DFT results

crystal	space group	case	functional	strain-induced change in total energy [meV atom⁻¹]	uniaxial stress (+ tensile, − compressive) [GPa]
Bi3SbS3Te3	Pm	-0.8% uniaxial strain along [010]	r2SCAN+D3(BJ)	0.424	-0.563